DFT results

Pd substituting for Pt in L12 Fe3Pt (Pm-3m) (1 in 8) was studied in HSE06 (remark: doubtful: it includes the strain energy of another functional's geometry), where its substitution energy equals -0.5 eV. Within r²SCAN+rVV10, CuNiO2 (C2/m) (remark: doubtful) is found to have a largest spin moment on one atom of 1.550 μB. Within OFR2, SbSe (Cm) is found to have a density of states within about 0.4 eV of the Fermi level of 0.156 states/eV per atom. Within PBEsol, a (10-10)-oriented wurtzite cadmium selenide surface (P63mc) (thickness t = 7.5 Å) is found to have a surface energy of 0.3 J/m². Within vdW-DF, a Hg-on-Zn substitution (Hg_Zn) (next to 1 Pd and 9 Zn) in LaPdZn11 (P-1) (1-in-22 replacement) (remark: doubtful: it includes the strain energy of another functional's geometry) is found to have a substitution energy of 0.4 eV. A Zn-on-Ga substitution (Zn_Ga) (site 4 of 4) in HgGa4Sb4Se (R3m) (1-in-16 replacement) was studied in PET-OMAD-S+D3(BJ) (machine-learned potential), where its substitution energy equals 0.4 eV. a (110)-oriented K2MnH6 surface (Fm-3m) (thickness t = 11.4 Å) was studied in LDA, where its largest spin moment on one atom equals 2.998 μB. A neutral Ta-on-Hf antisite (Ta_Hf) (next to 3 S and 3 Se) in Hf2TaS2Se4 (P3m1) (36 atoms/cell) was studied in HISS, where its density of states within about 0.4 eV of the Fermi level equals 0.285 states/eV per atom.